Simulation summary

Q: What does CCSD(T)//ωB97X-D3(BJ) give for the gas-phase dissociative ionization e⁻ + CrOBr2 → CrBr2⁺ + O + 2 e⁻ (remark: not checked against measurements; some of this molecule's thresholds have a large triples correction; spin-contaminated)?
A: The thermochemical onset at 0 K is 14.35 eV.

Task: estimate the scalar-relativistic MP2 result for an isolated pair of neutral Na and Kr atoms (lowest electronic state found, head-on collision, by centre-of-mass energy) (remark: not checked against measurements).
Answer: distance of closest approach r$_{0}$ at E = 1000 eV 0.4672 Å and distance of closest approach r$_{0}$ at E = 3000 eV 0.3059 Å

Task: estimate the DFT-r2SCAN result for interstitial H at the asymmetric 52.2° grain boundary (3 -4 0)/(2 -11 10) (Σ75) in fcc Cu (site ranked 18 of 151 from the most stable by a learned potential, 1.04 solute atoms per nm²) (remark: not checked against measurements; may depend on the cell's size).
Answer: E$_{seg}$ relative to the most stable site in bulk Cu (negative if bound) -0.13 eV

Q: What does DD-PBE0 + transition-state theory with r2SCAN prefactors give for interstitial H in amorphous In-Ga-Zn oxide (In:Ga:Zn = 3:1:1) (mean over samples) (remark: a learned potential made the glass; the activation energy is too high, to judge by measurements)?
A: The activation energy for defect diffusion (charge +1, 100–400 °C) is 1.28 eV.

Q: What does r2SCAN + a Boltzmann size-effect model give for CrB-type ZrAl [Cmcm, #63] (single-crystalline, (100) top surface, I ∥ [001], specularity parameter p = 0 at all surfaces) (remark: not checked against measurements; its bulk resistivity comes from a calculation that missed its lab check)?
A: The line resistivity at 295 K (5 nm CD, aspect ratio 1) is 70.4 micro-ohm cm, the line resistivity at 295 K (10 nm CD, aspect ratio 1) is 56.6 micro-ohm cm and the line resistivity at 295 K (20 nm CD, aspect ratio 1) is 49.3 micro-ohm cm.

Q: What does HSE06 ΔSCF on r2SCAN+rVV10 geometries give for a Cl atom (in Cl3Hf; bonded to Hf; one of 3 alike) of the adsorbed product of the step O-H* + HfCl4 → O-HfCl3* + HCl on (0001) surface of β-Si$_{3}$N$_{4}$ with OH and NH coverages of 6.0 and 6.0 nm⁻² (surface coverage 0.67 nm⁻²) (remark: its lab check passed, but had no case like this; the surface is metastable, as it has a lower form; the product may have lower forms)?
A: The Cl 2p3/2 binding energy (referenced to the vacuum level of the adsorbate-free surface, calibrated to one measured line) is 205.49 eV.

Task: estimate the r2SCAN+rVV10 on rescaled r2SCAN geometries result for F bound to the Ti vacancy in tetragonal TiAlN$_{2}$ [I4$_{1}$/amd, #141] (F next to 2 Ti and 5 N and 1 Al, one Al atom moved from its own site to a site of Ti, including the vacancy's formation, F taken from F2 gas, removed Ti referred to the pure element) (remark: not checked against measurements).
Answer: E$_{sol}$ (no ZPE) 2.63 eV and solution energy including r2SCAN zero-point energy 2.67 eV

Task: estimate the LAK on r2SCAN geometries result for an In atom (bonded to 5 O; 3.41 Å from the defect) at interstitial H (charge -1; as H on metal; nearest metals In at 1.8 Å, Ga at 1.9 Å, Zn at 3.3 Å, In at 3.4 Å and In at 3.4 Å) in amorphous In-Ga-Zn oxide (In:Ga:Zn = 2:2:1) (remark: such values missed their lab check, which had only other elements; a learned potential made the glass; usually not the lowest form at this charge; includes a lasting rearrangement of the glass).
Answer: ¹¹⁵In nuclear quadrupole coupling constant (C_Q) -225 MHz